DFT results

With r2SCAN, we obtain for a neutral Ba vacancy in Cs2BaI4 (C2/m) (calculated in a cell of 28 atoms) an avg. 1NN radial relaxation around the defect (+ outward, − inward) of 0.355 angstrom and a largest displacement magnitude among host-lattice atoms of 2.098 angstrom.